Computed values

r2SCAN predicts that Fr2 Ge1 O12 Te3 in R-3m, no. 166 has a mean electron mass of 0.26 m_e.
r2SCAN predicts that MnRhZn6 in Fm-3m has a net moment of 0.00 μB/atom.
r2SCAN predicts that Mg1 N2 Ta1 in I4_1/amd, no. 141 has a width of hyperbolic range of 1.25 eV and a mean interband ε2 from 800 to 2500 nm of 2.9.
r2SCAN+rVV10 gives Co1 Gd4 I5 in P-1, no. 2 a volume of 33.7 Å³/atom.